DFT results

free-standing (001) slab of polar orthorhombic (Pca21) Hf0.5Zr0.5O2 with 6 cation layers, polar c axis, alternating Hf and Zr planes, 1 O per 26 Å² cell on each surface replaced by 2 Cl apiece, surfaces labeled by the as-cut polarization by r2SCAN on r2SCAN+rVV10 geometries (remark: not checked against measurements; the film left that phase as it relaxed, and what it became depends on the search) -> vacuum level of the positively polarized surface relative to the negatively polarized surface -0.19 eV